First-principles data

Crystal; Symmetry; Case; Method; Remark; Result
second transition state in the aqueous cleavage of the Ti-N bond of Ti(OOH)(OH)2-NHTi(OH)3 (a cluster model of titanium nitride in peroxide) by H3PO4; -; "3 further explicit waters, etchant at 1 mol/L, a path on which the metal first binds the new group; at this point: Ti-N breaks and H transfer"; B3LYP-D4/C-PCM; -; "interatomic distance r(Ti-N) for the bond to the departing group 2.659 angstrom; imag. freq. (abs. value) 202 cm-1"
aqueous-phase scission of the germanium–oxygen bond in Ge(OGeH3)2(OH)-OGeH3 (a molecular model for GeO2) by the F⁻ ion; -; 3 extra explicit H2O, [etchant] = 1 M, associative pathway; LC-ωPBE-D3(BJ)/SMD//B3LYP-D4; "this method missed its lab check; in ωB97M-V/SMD it lies below a neighboring minimum, so is no barrier from that side"; G(TS3, Ge-O breaking) − ΣG(isolated reactants) at 25 °C 77.5 kJ/mol
reaction AlCl3* → AlCl2* + Cl* on Al-terminated γ-TiAl(110) precovered with 8.8 CH3 per nm²; -; A = 1.37 nm²; RPBE//rev-vdW-DF2; "the layer has a lower arrangement that the search missed; the surface itself rearranges; counts from the reactant's rearranged layer; the search may have missed a lower arrangement of the layer; may include a further rebuilding of the surface; the layer is metastable; any barrier to entering the layer is left out; no saddle, and the path may rise further"; highest energy on the proposed pathway, relative to the vapour-phase reactant 0.94 eV
4H-silicon carbide; -; (Mg_Si–Ge_Si) defect complex, hk configuration on Si sites, total magnetic moment 3 μ_B for q = +1 and 2 μ_B for q = 0; HSE06; "the pair isn't bound at some charges; such values missed their lab check"; "E_rel (q = +1, from the q = 0 geometry) 0.29 eV; electron–phonon coupling strength (Huang–Rhys factor) in charge state +1, from the geometry of charge state 0 4.5; ħΩ (charge +1, +1/0 configuration coordinate) 54 meV; E_rel (q = 0, from the q = +1 geometry) 0.31 eV; electron–phonon coupling strength (Huang–Rhys factor) in charge state 0, from the geometry of charge state +1 4.5; ħΩ (charge 0, +1/0 configuration coordinate) 59 meV"
bilayer of GaSe-type GaInTe2 (Te-Ga-In-Te from the bottom) sliding from AbbA BaaB to AbbA CbbC stacking; -; anion positions in capital letters, lowest atomic plane first; optB86b-vdW; "not checked against measurements; sensitive to the choice of valence shells"; "interlayer binding energy (in AbbA CbbC stacking) 18.63 meV/Å²; sliding barrier out of AbbA CbbC stacking 26.07 meV per unit cell; sliding barrier per area (out of AbbA CbbC stacking) 1.713 meV/Å²; sliding barrier out of AbbA BaaB stacking 19.52 meV per unit cell; peak interlayer shear stress (out of AbbA CbbC stacking) 361 MPa"
reaction RhCp(CO)2* + O* → RhCp(CO)* + CO2* on Rh(211) precovered with 7.9 O per nm²; -; A = 1.78 nm²; rev-vdW-DF2; "the layer rearranges into a higher form than its reference, and a lower one may exist; the barrier may be too low, as DFT didn't follow the whole path"; "transition-state Rh–C bond length for the bond being broken 2.10 angstrom; C···O distance in the TS geometry (bond making) 1.64 angstrom; TS imaginary mode frequency with a frozen slab (absolute value) 405 cm-1; net QTAIM charge on the adsorbate in the transition state -0.62 e; ZPE difference between transition state and initial state -0.01 eV"
diamond (carbon); -; Cl_C, overall spin moment 2 μB when the defect charge is +1, 3 μB when it is 0; DD-r²SCAN; "the spin is unsure; from an extrapolated curve; such barriers missed their lab check, and real ones can be far lower"; classical activation energy for electron capture at charge +1, from the CC diagram 1.44 eV
SiH3SiH2 adsorbed on Si-terminated C54-TiSi2(111) precovered with 3.9 (Cp) per nm²; -; 1.82 nm² cell; rev-vdW-DF2; "the surface itself rearranges; the layer has a lower arrangement that the search missed"; "Bader charge on the adsorbate (net) -0.10 e; ΔΦ_ads -0.12 eV; highest-frequency harmonic mode of the adsorbate 2200 cm-1"
CHOH on Cl-precovered Ir(111) (7.8 Cl/nm²); -; A = 1.03 nm²; optB88-vdW//rev-vdW-DF2; "the same calculation in rev-vdW-DF2 missed its lab check on clean surfaces; the layer rearranges into a higher form than its reference, and a lower one may exist; the search may have missed a lower arrangement of the layer"; "E_f [CH4(g)/H2O(g)/H2(g) reference] 1.06 eV; E_ads − E_ads(clean surface), positive if weaker 0.15 eV"
amorphous oxide with a metal composition of In:Ga:Zn = 1:4:1; -; "Ga atom (bonded to 5 O; 2.72 Å from the defect) at interstitial H (charge +1; as a hydroxyl; nearest metals Ga at 2.4 Å, Ga at 2.4 Å, Ga at 2.7 Å, In at 3.1 Å and Ga at 3.1 Å)"; HSE06 on r²SCAN geometries; "such values missed their lab check; a learned potential made the glass"; NQCC C_Q for Ga-71 -9.6 MHz
reaction Ta(cyclo[CCHCHCHCH])(Cp)* → Ta(Cp)* + cyclo[CCHCHCHCH]* on Si-terminated TaSi2(10-12); -; -; harmonic transition-state theory on RPBE//rev-vdW-DF2; an adsorbate's ring lies on the surface, and has nearly left its metal; "log₁₀ of the forward rate constant kf (s⁻¹) at 200 °C 5.5; log₁₀ of the forward rate constant kf (s⁻¹) at 300 °C 6.9; log₁₀ of the forward rate constant kf (s⁻¹) at 400 °C 7.9"
monoclinic ZrO2; P21/c; Mg on Zr's site next to a vacancy of O, charge -1, spin 1/2, on the O site with 3 Zr at a mean 2.09 Å, about C1 symmetry; DD-PBE0 on HSE06 geometries; -; "sum of Mg atomic spin populations 0.05 electrons; sum of O atomic spin populations 0.29 electrons; sum of Zr atomic spin populations 0.65 electrons"
ZrCl4 adsorbed on bare rutile GeO2(110); -; coverage 0.93 per nm², intact; r²SCAN+rVV10; -; "shortest bond length between an Cl atom of the adsorbate and an Ge atom of the surface 2.36 angstrom; shortest bond length between an Zr atom of the adsorbate and an O atom of the surface 2.16 angstrom; largest change in Zr–Cl bond distance upon adsorption 0.322 angstrom"
gaseous CH2FCHF; -; name: 1,2-difluoroethyl radical; G0W0@ωB97X-D3(BJ)//ωB97X-D3(BJ); not checked against measurements; "ionization energy of occupied level 13, counted from the highest, degenerate levels grouped 21.6 eV; ionization energy of occupied level 14, counted from the highest, degenerate levels grouped 25.0 eV; ionization energy of occupied level 15, counted from the highest, degenerate levels grouped 25.5 eV; ionization energy of occupied level 16, counted from the highest, degenerate levels grouped 37.2 eV; ionization energy of occupied level 17, counted from the highest, degenerate levels grouped 38.7 eV"
clean surface of HfO2 in the amorphous phase; -; "surface Hf atom (bonded to 5 O, and to O of the adsorbate; 1.9 Å below the adsorbate-free surface's top heavy atom) beside reacted H2O (split into OH (on Hf) and H (on O)), adsorbed at an areal density of 0.84/nm²"; r²SCAN on r²SCAN+rVV10 geometries; "one small patch, and a learned potential made the glass; other products may be lower"; "Q_Bader of Hf (ground state) 2.61 e; Bader charge on Hf in the core-hole state, including the charge of the hole 2.76 e"
S diffusion in bulk Cu; -; -; RPBE+D4; the same calculation in r2SCAN missed its lab check; diffusion activation energy Q, including any defect formation 2.07 eV